DFT results

According to r²SCAN, zinc substituted for copper at the (112)[1-10] symmetrical tilt grain boundary in theta-CuAl2 (substituted for the most compressed Cu atom, one solute atom per 0.83 nm² of grain boundary) (remark: not checked against measurements) has a solute segregation energy, referenced to a substitutional site in bulk CuAl2 (negative values favour segregation) of 0.18 eV.
At the RPBE+D4 level, Ti substituting for Cu at the coincidence interface of Al-terminated θ-CuAl2(001) with two sheets of graphene (solute coverage of one atom per 1.08 nm², surface unit cells matched 3:20, relative rotation 15°, 3.5% and -0.4% strain on graphene) (remark: not checked against measurements; an idealized interface, with no sites tried inside the graphene; may depend strongly on the coverage; its dispersion energy is unsure; its electronic state is unsure) shows a solute binding energy at the most stable site relative to a substitutional site in bulk CuAl2, negative if bound of -0.65 eV.
According to r²SCAN, P substituting for Cu at the coincidence interface of Al-terminated θ-CuAl2(001) with Ta-terminated WC-type TaN(0001) (substituting for Cu 3.1 Å from the interface plane, one solute atom per 1.08 nm², matched at 3:15 surface cells, rotated by 15°, TaN strained by 0.1% and -3.7%) (remark: not checked against measurements; an idealized interface, with no sites tried inside the TaN) has a solute segregation energy, referenced to a substitutional site in bulk CuAl2 (negative values favour segregation) of -0.40 eV.